single Ni adatom on α-cristobalite SiO2(101) with 4.9 F per nm², unreacted with the surface by rev-vdW-DF2 (remark: the same calculation in r2SCAN+rVV10 missed its lab check; an atom lies within the surface; the program warned about an electronic state) → atomic binding energy to the surface, referenced to the atom in vacuum (positive if bound) 1.11 eV
free-standing (-101) slab of monoclinic (P21/c) ZrO2 with 3 cation layers, bare by r2SCAN+rVV10 (remark: this method missed its lab check; the film left that phase as it relaxed, and what it became depends on the search) → cation layer 1–2 spacing change vs. bulk (layer 1 at surface, avg. of both sides) -14.9 %
cubic-derived (Fm-3m) HfO2 (111) film with 2 layers of metal ions and vacuum on both sides, bare by r2SCAN+rVV10 (remark: not checked against measurements) → γ_surf (mean of both faces) 1.30 J m⁻², energy difference E − E_m (m: bulk monoclinic P21/c phase) 1094.6 meV per cation, relative energy of the parent bulk polymorph, referenced to bulk monoclinic P21/c 203.1 meV per cation, size of the vacuum-level shift from one face to the other 0.00 eV
hydroxylated α-Al2O3(0001) surface with 15.3 bridging OH groups per nm², C atom (in C3H8AlO2; bonded to H, O and 2 C) of the adsorbed product of the step O-AlMe(OiPr)* + H2O → O-Al(OH)(OiPr)* + CH4 (earlier: AlMe2(OiPr) monomer binds at O-H and loses Me as CH4), coverage 0.73 per nm² by r2SCAN ΔSCF on r2SCAN+rVV10 geometries (remark: not checked against measurements; the product may have lower forms) → C 1s CLS (zero at C attached to H, O and 2 C in gas-phase Me2AlOiPr) -1.38 eV, initial-state part of the C 1s shift (relative to C bonded to H, O and 2 C in gaseous AlMe2(OiPr)) -0.63 eV, final-state (screening) part of the C 1s shift (relative to C bonded to H, O and 2 C in gaseous AlMe2(OiPr)) -0.75 eV
TiAl3 (titanium trialuminide) in I4/mmm, no. 139, Zn impurity, rich limits set by the pure elements or spontaneous vacancies, ignoring other compounds by optB86b-vdW on r2SCAN geometries (remark: the same calculation in r2SCAN missed its lab check; this route is in doubt) → equilibrium activation energy for diffusion by the Al vacancy mechanism, relative to its most stable site (Ti-rich limit) 2.65 eV, equilibrium activation energy for diffusion by the Al vacancy mechanism, relative to its most stable site (Al-rich limit) 3.18 eV
amorphous Cu50Zr50, without spin, neighbours within 0.45 Å of the summed covalent radii by r²SCAN (remark: a learned potential made the glass) → mean number of Cu nearest neighbors per Cu atom 3.75, mean number of Zr neighbours of Cu 6.81, mean number of Cu neighbours of Zr 6.81, mean number of Zr nearest neighbors per Zr atom 7.71
a free-standing (001) film of 6 cation layers cut from non-polar orthorhombic (Pbcn) Hf0.5Zr0.5O2, indexed on a 5.0 × 5.7 × 5.2 Å cell, Hf and Zr in alternate planes, with 2 H2O taken up on each face per 28 Å² cell by one-shot HSE06 on r2SCAN+rVV10 orbitals and geometries (remark: this method missed its lab check; sensitive to the arrangement of H; the k-mesh can miss a band edge) → ionization energy from the bulk VBM averaged over both surfaces 7.78 eV
intact Hf–O bond near the amorphous HfO2/amorphous InGaZn4O7 interface, 1.7 Å into the amorphous HfO2 from interface 2, total charge 0, reaction: Hf-O + H2 → Hf-H + H-O by r2SCAN+rVV10 (remark: one path at one site in one model; not checked against measurements) → forward activation energy 0.31 eV, reverse activation energy 0.57 eV, energy of the final state relative to the initial state -0.26 eV
zinc-blende boron nitride, F_i, charge -1, no free-carrier scattering by HSE06 (partly with r2SCAN force constants) + T-matrix and Boltzmann transport (remark: the same calculation in r2SCAN missed its lab check on dopants that give free carriers; the defect's scattering is probably a little low) → lattice thermal conductivity (LTC) with 1 × 10^17 defects/cm^3 at room temperature 903 W/mK, k_L (300 K, defect conc. 1e18 cm⁻³) 882 W/mK, lattice thermal conductivity at room temperature for a defect concentration of 1 × 10¹⁹ cm⁻³ 741 W/mK, phonon thermal conductivity at room temperature and a defect density of 1 × 10²⁰ cm⁻³ 383 W/mK, phonon heat conductivity for 1 × 10²¹ defects per cubic centimeter at room temperature 145 W/mK
CaIr2Ge2 in I4/mmm, r2SCAN structure by LAK + Boltzmann transport with a constant mean free path (remark: the same calculation in r2SCAN missed its lab check) → apparent carrier concentration from the magnitude of the mean Hall coefficient at 295 K 11.7 ×10²² cm⁻³, μ_Hall/ℓ (T = 295 K, MFP ℓ in nm) 0.280 cm²/Vs
*CH2 → *CH + *H on CoSi2(111) (Si-terminated) by rev-vdW-DF2 → C–H distance in the transition state, breaking bond 1.86 Å, ν‡ (magnitude of the imaginary frequency, fixed slab) 767 cm^-1, net adsorbate charge at the transition state from Bader analysis -1.36 e, zero-point energy contribution to the forward activation barrier -0.15 eV
amorphous In-Ga-Zn oxide (In:Ga:Zn = 4:1:1), O atom (neighbours Ga at 1.84 Å (which has 5 O), In at 2.06 Å (6 O), In at 2.17 Å (6 O)), defect-free, quenched sample 2, 1 eV broadening, energy scale calibrated to ZnO's measured peak by r2SCAN with a full core hole (remark: such values missed their lab check; a learned potential made the glass) → O K-edge absorption threshold (taken at a cross-section of 0.25 Mb) 532.00 eV, O K-edge XAS centroid (528–548 eV) 538.47 eV, energy position of peak 1 of 3 in the O K-edge X-ray absorption near-edge structure 534.6 eV, energy position of oxygen K-edge XANES peak 2 of 3 536.9 eV, O K-edge XAS peak energy E_peak (3rd of 3) 547.2 eV
otherwise clean Si(001)-(2×1) surface, band of the bend of SiH bonded to three Si (2 modes per cell) at the reacting site after the step SiH2* → SiH* + H* (bridging neighbouring atoms of two dimers in one row (Si and Ge)), 2.4 nm² cell by r2SCAN+rVV10 (remark: not checked against measurements; this method's intensities are noisy on Si and Ge, and weak ones by twofold or more; the product may have lower forms) → IR intensity per cell from the dynamic dipole normal to the surface 0.1 km/mol
amorphous In-Ga oxide (In:Ga = 3:1), O atom (bonded to 1 In and 2 Ga; 2.91 Å from the defect) at an O vacancy (charge +2; the missing O was bonded to 1 In and 2 Ga; nearest metals Ga at 2.1 Å, In at 2.3 Å, Ga at 2.8 Å, In at 3.4 Å and Ga at 3.4 Å) by r²SCAN (remark: not checked against measurements; a learned potential made the glass; includes a lasting rearrangement of the glass; without the cell's charged background, about 0.2 eV higher per unit of positive charge; with the core hole its sign may differ) → initial-state ΔBE(O 1s) vs. the O mean in the defect-free film -0.35 eV, change in the atom's initial-state O 1s binding energy on introducing the defect 0.30 eV
gas-phase reaction AlH2(acac) → AlH2 + acac, acac: acetylacetonate by a collision-limit estimate on ωB97M-V//PBE0-D3(BJ) with Lindemann falloff (remark: not checked against measurements) → log10 of the upper limit to the rate constant in s⁻¹ at 300 °C in 100 Pa of N2 -32.5
pristine ruthenium (0001) substrate, surface Ru atom (bonded to H and 9 Ru; level with the adsorbate-free surface's top heavy atom; one of 2 alike) beside reacted (benzene)(1,3-cyclohexadiene)ruthenium (split into C12H13Ru (on Ru) and H (on Ru)), coverage 0.99 per nm² by PBEsol ΔSCF on r2SCAN+rVV10 geometries (remark: its lab check passed, but had no case like this; other products may be lower) → binding energy E_b of the ruthenium 3d5/2 level with respect to the Fermi energy after calibration to one experimental line 279.66 eV, ΔE_B(Ru 3d5/2) relative to the substrate line -0.33 eV
(10-14) MnCl2 surface, top Mn atom (originally bonded to 5 Cl) carrying 1 py (py = pyridine), 1.58 nm² cell by r2SCAN+rVV10 → q_Bader(Mn) 1.44 e, sum of the Bader charges of the ligands 0.08 e, distance the Mn atom is displaced outwards 0.31 Å, smallest bond length linking the manganese atom to the surface 2.46 Å, number of unbroken bonds between the Mn atom and the surface 5
the reactant complex of the gas-phase abstraction Ni(tmeda)Cl2 + H → Ni(CH3N(CH3)CH2CHN(CH3)CH3)Cl2 + H2, doublet; tmeda: tetramethylethylenediamine by r2SCAN-D4//ωB97X-D3(BJ) (remark: not checked against measurements) → ΔH_298 with respect to the isolated reactants -138.4 kJ/mol
fifth transition state in the aqueous cleavage of the Si-N bond of Si(NHSiH3)(NH2)2-NH2 (a cluster model of silicon nitride) by H3PO4, 3 further explicit waters, etchant at 1 mol/L, associative path; at this point: Si-N breaks by ωB97M-V/SMD//B3LYP-D4 → Si-N Wiberg bond order (bond to the leaving group) 0.07, intrinsic atomic orbital (IAO) charge on the Si center 1.80 e, leaving N atom charge (IAO) -0.86 e
InGaZnO4 (IGZO) in P2/m, no. 10, Zn_Ga–Zn_Ga, with its cations ordered, in its lowest form at each charge by DD-r2SCAN (remark: its two charges lie on unlike sites or axes; not checked against measurements) → (0/-) acceptor level above the valence band 1.36 eV, dε(0/-1)/dP, referenced to the VBM -13 meV/GPa, linear pressure coefficient of E_CBM − ε(0/-1) 36 meV/GPa
one V atom on free-standing pristine monolayer 1H-MoTe2 by rev-vdW-DF2 on r2SCAN+rVV10 geometries (remark: the same calculation in r2SCAN+rVV10 missed its lab check) → E_bind at the most favourable binding site, free-atom reference, positive when bound 4.52 eV, saddle-point energy for passing through, measured from the free-atom limit -1.14 eV
Ir(MeCp)(cod) adsorbed on Ir(211), cod: 1,5-cyclooctadiene by detailed balance with unit sticking on optB88-vdW//rev-vdW-DF2 (remark: the same calculation in rev-vdW-DF2 missed its lab check on binding energies) → lg(k_des/s⁻¹) at T = 200 °C -25.8, lg(k_des/s⁻¹) at T = 300 °C -17.8, lg(k_des/s⁻¹) at T = 400 °C -12.2
wurtzite AlN with 4.17% Li and 4.17% P on the cation sublattice, stress-free, one quasi-random Al44Li2P2N48 cell, single domain by r2SCAN+rVV10 (remark: not checked against measurements) → stiffness tensor element c11 387 GPa, stiffness tensor element c12 134 GPa, stiffness tensor element c13 103 GPa, stiffness tensor element c33 363 GPa, stiffness tensor element c44 117 GPa
amorphous InZnO_x (In/Zn = 1/3), O atom (bonded to 2 In and 2 Zn; 3.39 Å from the defect) at an O vacancy holding one H (charge -1; as H on metal; the missing O was bonded to 1 In and 3 Zn; nearest metals Zn at 1.5 Å, Zn at 1.8 Å, In at 2.0 Å, Zn at 2.5 Å and Zn at 3.1 Å) by r²SCAN (remark: not checked against measurements; a learned potential made the glass; it may ionize in a larger cell; metals trap two of the electrons, and in HSE06 such forms are almost never as stable as charge +1; without the cell's charged background, about 0.2 eV higher per unit of positive charge; with the core hole its sign may differ) → initial-state ΔBE(O 1s) vs. the O mean in the defect-free film 0.12 eV, change in the atom's initial-state O 1s binding energy on introducing the defect -0.05 eV